Task: estimate the r2SCAN with half a core hole result for an O atom (neighbours Zn at 1.96 Å (which has 5 O), Zn at 1.99 Å (4 O), Zn at 2.00 Å (4 O), In at 2.21 Å (6 O)) in InGaZnO$_{4}$ (amorphous, quench rate = 3 K/ps) (defect-free, melt-quenched sample 6, broadened by 1 eV, energy scale aligned to the experimental peak of ZnO) (remark: not checked against measurements; a learned potential made the glass).
Answer: σ$_{peak}$ (O K-edge absorption, 1st of 3 peaks) 1.01 Mb, σ$_{peak}$ (O K-edge, 2nd of 3 peaks) 0.90 Mb and σ$_{abs}$ at the 3rd of 3 O K-edge peaks 0.93 Mb

Q: What does r2SCAN with a full core hole give for an O atom (neighbours Zn at 1.91 Å (which has 4 O), In at 2.08 Å (6 O), In at 2.13 Å (6 O)) in amorphous indium-zinc oxide (1:5 In:Zn) (defect-free, melt-quenched sample 5, broadened by 1 eV, energy scale aligned to the experimental peak of ZnO) (remark: not checked against measurements; a learned potential made the glass)?
A: The σ$_{peak}$ (O K-edge absorption, 1st of 3 peaks) is 0.89 Mb, the σ$_{peak}$ (O K-edge, 2nd of 3 peaks) is 0.92 Mb and the σ$_{abs}$ at the 3rd of 3 O K-edge peaks is 0.36 Mb.

Task: estimate the r2SCAN with half a core hole result for an O atom (neighbours Ga at 1.83 Å (which has 4 O), Ga at 1.87 Å (4 O), Zn at 1.93 Å (4 O)) in amorphous In-Ga-Zn-O (In:Ga:Zn = 1:2:1) (defect-free, melt-quenched sample 7, broadened by 1 eV, energy scale aligned to the experimental peak of ZnO) (remark: not checked against measurements; a learned potential made the glass).
Answer: σ$_{peak}$ (O K-edge absorption, 1st of 2 peaks) 1.35 Mb and σ$_{peak}$ (O K-edge, 2nd of 2 peaks) 0.46 Mb

Task: estimate the LAK with a full core hole on r2SCAN geometries result for an O atom (neighbours Zn at 2.00 Å (which has 4 O), Zn at 2.01 Å (4 O), In at 2.14 Å (6 O), In at 2.34 Å (6 O)) in amorphous In-Ga-Zn-O (In:Ga:Zn = 5:1:6) (defect-free, melt-quenched sample 6, broadened by 1 eV, energy scale aligned to the experimental peak of ZnO) (remark: not checked against measurements; a learned potential made the glass).
Answer: σ$_{peak}$ (O K-edge absorption, 1st of 2 peaks) 1.07 Mb and σ$_{peak}$ (O K-edge, 2nd of 2 peaks) 0.96 Mb

Q: What does r2SCAN with half a core hole give for an O atom (neighbours Ga at 1.85 Å (which has 4 O), Zn at 1.93 Å (5 O), Zn at 1.93 Å (4 O)) in amorphous In-Ga-Zn oxide (In:Ga:Zn = 1:1:4) (defect-free, quenched sample 5, 1 eV broadening, energy scale calibrated to ZnO's measured peak) (remark: not checked against measurements; a learned potential made the glass)?
A: The σ$_{peak}$ (O K-edge absorption, 1st of 4 peaks) is 1.18 Mb, the σ$_{peak}$ (O K-edge, 2nd of 4 peaks) is 1.24 Mb, the σ$_{abs}$ at the 3rd of 4 O K-edge peaks is 0.73 Mb and the peak absorption cross section σ$_{peak}$ at the oxygen K edge (4th peak out of 4) is 0.43 Mb.

Q: What does r2SCAN with half a core hole give for the mean spectrum of 56 random O atoms in amorphous gallium-zinc oxide (1:5 Ga:Zn) (defect-free, 1 eV broadening, energy axis calibrated against the measured ZnO peak) (remark: not checked against measurements; a learned potential made the glass)?
A: The O K-edge peak absorption cross section (single peak) is 1.12 Mb.

Q: What does r2SCAN with half a core hole give for an O atom (neighbours Ga at 1.78 Å (which has 4 O), Ga at 1.97 Å (6 O), Ga at 2.00 Å (6 O)) in amorphous Ga2O3 (defect-free, quenched sample 8, 1 eV broadening, energy scale calibrated to ZnO's measured peak) (remark: not checked against measurements; a learned potential made the glass)?
A: The σ$_{peak}$ (O K-edge absorption, 1st of 3 peaks) is 1.10 Mb, the σ$_{peak}$ (O K-edge, 2nd of 3 peaks) is 0.94 Mb and the σ$_{abs}$ at the 3rd of 3 O K-edge peaks is 0.48 Mb.

Q: What does r2SCAN with a full core hole give for an O atom (neighbours Zn at 1.95 Å (which has 4 O), In at 2.13 Å (5 O), In at 2.16 Å (5 O), In at 2.17 Å (6 O); 2.59 Å from the defect) at an O vacancy (charge 0; the missing O was bonded to 4 In; nearest metals In at 2.0 Å, In at 2.1 Å, In at 2.2 Å, In at 2.6 Å and Ga at 3.5 Å) in amorphous In-Ga-Zn-O (In:Ga:Zn = 3:1:2) (spectral broadening 1 eV, measured ZnO peak used as the energy calibration standard) (remark: not checked against measurements; a learned potential made the glass; includes a lasting rearrangement of the glass)?
A: The σ$_{peak}$ (O K-edge absorption, 1st of 3 peaks) is 0.82 Mb, the σ$_{peak}$ (O K-edge, 2nd of 3 peaks) is 0.71 Mb and the σ$_{abs}$ at the 3rd of 3 O K-edge peaks is 0.86 Mb.